r2SCAN+rVV10 gives a Rh<sub>Al</sub> center in cubic ordered AlSb<sub>0.75</sub>As<sub>0.25</sub> (space group P-43m) (ordered phase of the alloy) (remark: this charge state isn't settled) a nearest-neighbour Rh–As distance, charge state +2 of 2.42 Å, a Rh displacement from the ideal lattice site, charge state +2 of 0.14 Å, a nearest-neighbour Rh–As distance, charge state 0 of 2.44 Å, a Rh displacement from the ideal lattice site, charge state 0 of 0.25 Å, a nearest-neighbour Rh–As distance, charge state -1 of 2.43 Å and a Rh displacement from the ideal lattice site, charge state -1 of 0.29 Å.